Computed values

| Formula | Space group | Case | Method | Remark | ²⁹Si isotropic hyperfine coupling constant [MHz] | Anisotropic part b of the silicon-29 hyperfine interaction (where A∥ = a + 2b) [MHz] |
|---|---|---|---|---|---|---|
| diamond cubic Si | Fd-3m | interstitial C next to interstitial C, charge -1, spin 1/2, about Cs symmetry, nucleus: Si with 2 C at 1.78 to 1.86 Å and 3 Si at 2.32 to 2.48 Å, 1.86 Å from the atom with the most spin, mean of 2 alike | HSE06 hybrid DFT | the isotropic part lacks core polarization | 29.6 | -0.86 |
| quartz (SiO2) | P3221 | carbon-for-oxygen substitution, charge 0, spin 1, about C1 symmetry, nucleus: Si with 3 O at 1.61 to 1.62 Å and 1 C at 1.79 Å, 1.79 Å from the atom with the most spin, the higher in isotropic coupling's size of 2 such | r²SCAN on HSE06 geometries | the isotropic part lacks core polarization | 36.5 | 1.97 |
| 4H-SiC | - | defect pair of antisite carbon on the silicon sublattice and a missing silicon atom, 4H polytype, charge -3, spin 1/2, on the hexagonal site of Si and the quasi-cubic site of Si, about Cs symmetry, nucleus: Si with 4 C at 1.86 to 1.92 Å, 1.88 Å from the atom with the most spin, mean of 2 alike | r²SCAN on HSE06 geometries | the isotropic part lacks core polarization | 38.8 | 1.14 |
| β-Si3N4 | - | germanium-for-nitrogen substitution, charge +2, spin 1/2, on the N site with 3 Si at a mean 1.73 Å, about C1 symmetry, nucleus: Si with 3 N at 1.68 to 1.70 Å and 1 Ge at 2.35 Å, 2.35 Å from the atom with the most spin | DD-PBE0 on HSE06 geometries | this charge is never the stable one; the isotropic part lacks core polarization | -58.8 | -18.0 |